Simulation summary

Compound & Symmetry & Method & Volume [Å³/atom] \\
\hline
TiPtSe4 & P-3m1, #164 & r2SCAN+D3(BJ) & 22 \\